DFT results

Task: estimate the HSE06 result for a (001)-oriented surface of ScZr2Fe (Pnma, orthorhombic) (8.5 Å thick).
Answer: average DOS within approximately ±0.2 eV of the Fermi level 0.862 states/eV per atom

Task: estimate the HISS result for a (110)-oriented surface of Ga2GeBi (I-42d, tetragonal) (8.5 Å thick).
Answer: average DOS within approximately ±0.2 eV of the Fermi level 0.086 states/eV per atom